Computed values

Formula; Space group; Functional; Remark; Result
tetragonal Fe2AgMg3; P4/mmm; MACE-MPA-0 (machine-learned potential); -; bulk modulus 73 GPa
trigonal KCaSbCl6; P312; TASK; doubtful; hole mass (harmonic mean over directions) 8.990 m_e
tetragonal BaSrCa2Sb2O; I4mm; SevenNet-l3i5 (machine-learned potential); -; "elastic constant C44 15.61 GPa; Poisson's ratio (Hill average) 0.296; longitudinal speed of sound in a polycrystal 3.873 km/s; transverse speed of sound in a polycrystal 2.087 km/s; elastic Debye temperature 224.3 K"
trigonal Hf2MoSiC4; P3m1; vdW-DF3-opt2; -; density of states within about 0.2 eV of the Fermi level 0.361 states/eV per atom